At the DFT-LDA level, SnSi4Ge3C2 (Imm2) (remark: doubtful: it includes the strain energy of another functional's geometry) shows a ΔH_mix relative to SnSi4Ge5 (Imm2) and SnSi4C5 (Imm2) of 268.6 meV/atom. At the DFT-LDA level, SnSi4Ge2C3 (Cm) (remark: doubtful: it includes the strain energy of another functional's geometry) shows a ΔH_mix relative to SnSi4Ge5 (Imm2) and SnSi4C5 (Imm2) of 287.8 meV/atom.